Computed values

Pb$_{2}$FeBiO$_{6}$ in #12, (010) facet, 8.5-Å-thick slab / r2SCAN+rVV10 (remark: not the ground state) / conduction band minimum below the vacuum level 4.9 eV
Zr$_{3}$CoGe$_{2}$ in #62, (001) facet, 10.4-Å-thick slab / r2SCAN meta-GGA / E$_{surf}$ 1.8 J m⁻²
MnNi3Ga2 in P-3m1, (10-10) surface, 3.5 Å film / r2SCAN meta-GGA / work function φ 4.5 eV
Ga$_{2}$CrAlO$_{6}$ in #146 / OFR2 (remark: doubtful) / orientationally averaged effective hole mass (harmonic average) 4.057 m_0
WMoPt$_{2}$ in #6, Re$_\text{Mo}$ (next to 2 Mo, 8 Pt and 2 W), 1 in every 8 substituted / r2SCAN meta-GGA / substitution energy 0.3 eV
Mg$_{4}$La$_{2}$PtAg in #38, (110) facet, 5.8-Å-thick slab / r2SCAN meta-GGA / E$_{surf}$ 1.1 J m⁻²
CaAlGaB$_{2}$O$_{7}$ in #161 / SCAN / calculated band gap E$_{g}$ 4.9 eV
K$_{5}$H$_{3}$F$_{2}$ in #12, (010) facet, 3.8-Å-thick slab / MS1 (remark: doubtful: it includes the strain energy of another functional's geometry) / E$_{surf}$ 0.3 J m⁻²
CaPdIn2 in Cmcm, (001) surface, 3.9 Å film / vdW-DF2 / density of electronic states g(E) within roughly 0.2 eV on either side of the Fermi level 1.281 states/eV per atom
Fe$_{5}$Ir$_{4}$ in #139 / optPBE-vdW / magnetization M 1.3 μB per atom
HfZr$_{3}$Bi$_{4}$ in #59 / r2SCAN meta-GGA / density of electronic states g(E) within roughly 0.4 eV on either side of the Fermi level 0.549 states/eV per atom
Au$_{6}$AgIn$_{3}$ in #11, (100) facet, 8.2-Å-thick slab / DFT (PBEsol) / E$_{surf}$ 0.7 J m⁻²